crystal  space group  theory  result
SrCa4Ag2  P2_1/m, monoclinic  r2SCAN  product of resistivity and electron mean free path along the least favourable axis 24.5 ×10⁻¹⁶ Ω m²
Au7Zn2Ga2  Imm2, orthorhombic  r2SCAN  product of resistivity and electron mean free path along the least favourable axis 15.7 ×10⁻¹⁶ Ω m²
Ca2IrB  R3m, rhombohedral  r²SCAN+rVV10  product of resistivity and electron mean free path along the least favourable axis 35.9 ×10⁻¹⁶ Ω m²
Fe13Co2  C2/m, monoclinic  r2SCAN  product of resistivity and electron mean free path along the least favourable axis 10.8 ×10⁻¹⁶ Ω m²; current spin polarisation P 64 %
Ta3Nb2Ir  Cmmm, orthorhombic  r2SCAN  product of resistivity and electron mean free path along the least favourable axis 14.9 ×10⁻¹⁶ Ω m²
SrCaN  R3m, rhombohedral  r²SCAN+rVV10  product of resistivity and electron mean free path along the least favourable axis 292 ×10⁻¹⁶ Ω m²
HfIrPt  Cmcm  r2SCAN  product of resistivity and electron mean free path along the least favourable axis 14.5 ×10⁻¹⁶ Ω m²
Y2CoNi  P21/m  r2SCAN  product of resistivity and electron mean free path along the least favourable axis 35.0 ×10⁻¹⁶ Ω m²
CuSi3P4  Fmm2, orthorhombic  r2SCAN  product of resistivity and electron mean free path along the least favourable axis 90.8 ×10⁻¹⁶ Ω m²
Ti3Rh4Zn  P4/mmm, tetragonal  r2SCAN  product of resistivity and electron mean free path along the least favourable axis 25.7 ×10⁻¹⁶ Ω m²
Zr2Al  I4/mcm, tetragonal  r2SCAN  product of resistivity and electron mean free path along the least favourable axis 15.7 ×10⁻¹⁶ Ω m²
UTaN2  Pnma, orthorhombic  r2SCAN  product of resistivity and electron mean free path along the least favourable axis 46.5 ×10⁻¹⁶ Ω m²
Cr3Rh3S8  P-1  r2SCAN  product of resistivity and electron mean free path along the least favourable axis 108 ×10⁻¹⁶ Ω m²
NbNiPt5  P4/mmm  r2SCAN  product of resistivity and electron mean free path along the least favourable axis 12.3 ×10⁻¹⁶ Ω m²; current spin polarisation P -24 %
EuCdBi2  I4/mmm, tetragonal  r²SCAN+rVV10  product of resistivity and electron mean free path along the least favourable axis 103 ×10⁻¹⁶ Ω m²
Sc2AgAl2  C2/m, monoclinic  r2SCAN  product of resistivity and electron mean free path along the least favourable axis 26.3 ×10⁻¹⁶ Ω m²